First-principles data

compound	symmetry	case	theory	remark	result
HgGa2Po4	I-42m	Al substituting for Ga, 1 in 10	hybrid DFT (HSE06)	doubtful: the k-mesh, or the interpolation on it, may be too coarse	calculated widest gap near the Fermi level 0.220 eV; calculated gap between filled and empty levels 0.220 eV
Ca2CuGa3Al4	C222, no. 21	Hg substituting for Ga (5-fold site), site fraction 1/9	hybrid DFT (HSE06)	-	substitution energy 0.1 eV
Sc2AsSe	R-3m, no. 166	-	DFT-PBEsol	-	elastic Debye temperature 407.2 K
Ta2Nb2C5	Cm, no. 8	-	DFT (r2SCAN)	-	energy of formation -0.2 eV/atom
indium oxide	R-3, no. 148	(11-20)-oriented surface, d_slab = 5.5 Å	DFT (r2SCAN)	-	surface energy 1.3 J/m2
Na2CdSTe	P3m1	-	DFT-PBEsol	-	bulk modulus 28 GPa
Zr4PdAg	P4/mmm, no. 123	-	DFT (r2SCAN)	-	volume 21 Å³/atom
Ni2AuCu	I-4m2, no. 119	-	MACE-MPA-0 (machine-learned potential)	-	lowest optical phonon at the zone centre (negative if imaginary) 122.0 cm⁻¹
Mo4Cr3	P6/mmm, no. 191	neutral vacancy on the Mo sublattice (14-fold site), in the chromium-rich limit, using a cell of 28 atoms	DFT-PBEsol	-	defect formation energy 2.9 eV
RuAl2	Fddd, no. 70	Ti substituting for Ru, site fraction 1/8	DFT-PBEsol	doubtful: the cell isn't fully relaxed	substitution energy 2.6 eV
IrNi8	I4/mmm, no. 139	neutral H at an interstitial site, 27-atom simulation cell	DFT-PBEsol	-	density of states within about 0.4 eV of the Fermi level 1.430 states/eV per atom; spin polarisation near the Fermi level -45.30 %; net spin moment of the cell 16.81 μB; largest spin moment on one atom 0.708 μB
NaSr2LaS4	P2/m	neutral S vacancy (next to 2 La, 1 Na and 3 Sr), 32-atom cell, from the pure elements	DFT-PBEsol	-	defect formation energy 4.8 eV